DFT results

* Ag2TcO2F4 (C2/m): DFT-r2SCAN heat of formation -1.57 eV/atom
* RuZn3 (I4/mmm): DFT-r2SCAN real part ε1 of the complex permittivity for 633 nm light 6.0, imaginary part of the dielectric constant at a wavelength of 633 nm 17
* Cu3Sr2Ge (#69): DFT-r2SCAN plasma frequency 3.31 eV, Fermi velocity vF (rms) 4.65 ×10⁵ m/s, ρλ 24.0 ×10⁻¹⁶ Ω m², lowest free-carrier plasma energy 1.11 eV, ωp,max 4.11 eV, resistivity–mean free path product along the best axis 15.4 ×10⁻¹⁶ Ω m²
* VLa2N3 (#71): DFT-r2SCAN Vzz at the La nucleus -1.19 ×10²¹ V/m², EFG asymmetry parameter η at the La site 0.21, unsigned quadrupole coupling constant (QCC) of La 5.94 MHz, highest-frequency La NQR line 1.27 MHz, Vzz at the V nucleus 11.9 ×10²¹ V/m², EFG asymmetry parameter η at the V site 0.07